DFT results

| crystal | case | method | remark | EIS − E(site⁰) − E(H2, gas) [eV] | ETS − E(site⁰) − E(H2, gas) [eV] | final-state energy relative to the isolated neutral site and gas-phase H2 [eV] |
|---|---|---|---|---|---|---|
| an O vacancy near the interface of nitrided SiO2 on the polar faces of 4H-SiC | 0.4 Å into the amorphous SiO2 from interface 1, the Si face, (0001), of 4H-SiC against nitrided SiO2, total charge 0, reaction: Si-Si + H2 → Si-H + H-Si | hybrid DFT (HSE06) | one path at one site in one model; may include a change elsewhere in the stack; not checked against measurements | 0.07 | 1.97 | -0.23 |